Computed values

At the r2SCAN+SOC level, rhenium incorporated on the molybdenum sublattice (next to 2 V and 6 W) in VW₅Mo₆ (space group #71) (1 out of 12) (remark: doubtful: it includes the strain energy of another functional's geometry) shows a substitution energy of -0.22 eV.
At the rVV10 level, aluminum incorporated on the tantalum sublattice in tantalum disulfide (space group #166) (1 out of 8) shows a substitution energy of 0.49 eV.
At the r2SCAN level, bismuth incorporated on the tin sublattice in SnTi₃O₇ (space group #11) (1 out of 4) shows a substitution energy of 0.81 eV.
According to r2SCAN+rVV10, copper incorporated on the palladium sublattice (4-fold site) in Sr₂Pd₃ZnSi₄ (space group #21) (1 out of 9) (remark: doubtful: it includes the strain energy of another functional's geometry) has a substitution energy of 1.00 eV.